DFT results

According to r2SCAN+rVV10//rev-vdW-DF2, the elementary step NiF2* → NiF* + F* on the Ni-terminated (100) surface of δ-Ni2Si (axes b < a < c) (remark: this method puts whole depositions too far uphill; a pose with a barely broken bond is lower) has a reaction energy (each species adsorbed separately) of -0.54 eV.
According to HSE06, a Hf dopant on an Al site (Hf_Al) in α-Al2O3 (net spin 1 μB at charge 0 and 0 μB at charge -1) (remark: one vibration describes it poorly; from an extrapolated curve; such values missed their lab check) has a Huang Rhys factor (charge -1, from the geometry of charge 0) of 39.
At the rev-vdW-DF2 level, an adlayer of atomic Ti on Si-terminated C54-TiSi2(111) (1.36 nm² cell) (remark: not checked against measurements; the surface itself rearranges; at best metastable in rev-vdW-DF2; lies above a mixture of thinner and denser layers in rev-vdW-DF2; may be far too high, as forms that rebuild the surface were set aside) shows a mean formation energy per adsorbate (8.8 per nm², against Ti(s)) of -0.03 eV.
According to r2SCAN, an O atom (bonded to 2 Ga and 1 Zn; 2.22 Å from the defect) at interstitial H (charge -1; as a hydroxyl; nearest metals In at 2.7 Å, In at 2.8 Å, In at 2.8 Å, Ga at 2.8 Å and Ga at 2.9 Å) in a-InGaZnO4 at a low density of 4.75 g/cm³ (remark: not checked against measurements; a learned potential made the glass; it may ionize in a larger cell; metals trap two of the electrons, and in HSE06 such forms are almost never as stable as charge +1; includes a lasting rearrangement of the glass; without the cell's charged background, about 0.2 eV higher per unit of positive charge; with the core hole its sign may differ) has an initial-state O 1s binding-energy shift (relative to its element's mean in the defect-free film) of 0.48 eV and an initial-state O 1s binding-energy shift (relative to the same atom without the defect) of 0.25 eV.